Calculated properties

rVV10 predicts that CrCa$_2$O$_3$Cl in No. 129 has an E$_{Hill}$ of 124.6 GPa, a c$_{11}$ of 198.8 GPa, a c$_{12}$ of 67.42 GPa, a c$_{13}$ of 47.80 GPa, a c$_{33}$ of 89.91 GPa and a c$_{44}$ of 42.73 GPa.